DFT results

crystal	space group	functional	absorption of a small sphere in water (400 to 700 nm) [μm²/μm³]	absorption of a small sphere in water (700 to 1350 nm) [μm²/μm³]
tetragonal Au₄Ge₃La₂Sb	P4̄m2, #115	r2SCAN	15	4.9
HfNbGe	Pnma	r2SCAN	13	4.7
Sc5Bi4Te	I4/m	r2SCAN+rVV10	12	5.0
Ag2MgTeS4	Imma	r2SCAN	13	2.8
tetragonal CSc₂Si₂Y₂	I4/mmm, #139	r2SCAN	16	4.2
tetragonal B₂CNPd₂Y₂	P4mm, #99	r2SCAN	16	15
trigonal Ge₂Rh₃	P3̄m1, #164	r2SCAN	14	6.6
NiAuBi	F-43m	r2SCAN	15	5.0
Ag6InGa12	R-3m	r2SCAN	7.6	1.7
monoclinic Ag₂Au₆Cu	C2/m, #12	r2SCAN	34	0.97
tetragonal EuGe₃Pt	I4mm, #107	r2SCAN	13	5.5
rhombohedral NiPt₂Sc₄	R3̄m, #166	r2SCAN	21	6.3
tetragonal CrNiV₂	P4/mmm, #123	r2SCAN	8.4	4.6
MgZn2-type Os₂Pu	-	r2SCAN	9.9	2.8
cubic Fe₄MnW	F4̄3m, #216	r2SCAN	10	3.5
tetragonal AsCu₃S₄	I4̄2m, #121	r2SCAN	8.9	6.5
PdPt3As	Cmcm	r2SCAN	18	4.6
cubic PtRhSc₂	Fm3̄m, #225	r2SCAN	26	6.2
ZrTa2Pd9	I4/mmm	r2SCAN	7.0	3.5
monoclinic Ga₃Pt₂Sr₄	C2/m, #12	r2SCAN	31	5.8
Fe3Cu	Cmmm	r2SCAN	18	5.3
tetragonal AuCu₄Ge₃Sr₂	P4̄m2, #115	r2SCAN	28	5.3
orthorhombic IrMgPdZn	Pmmm, #47	r2SCAN	18	5.0
tetragonal InNb₈	I4/mmm, #139	r2SCAN	13	3.4
tetragonal Er₂Ni₂Sn	P4/mbm, #127	r2SCAN	17	5.2
hexagonal Al₃RhSn₂Y₃	P6̄2m, #189	r2SCAN	11	4.0
NbRhGa2	P4/mmm	r2SCAN	15	5.0
Sr2Mg5Zn4	C2/m	r2SCAN	20	4.5
LaRh3Pt2	P6/mmm	r2SCAN	13	3.5
orthorhombic Cu₄Sc₃Si₄	Immm, #71	r2SCAN	12	4.9
tetragonal AgCa₃Pt₂	P4/mmm, #123	r2SCAN	34	3.9
tetragonal Ga₁₂La₂Ni	P4/nbm, #125	r2SCAN	9.6	3.8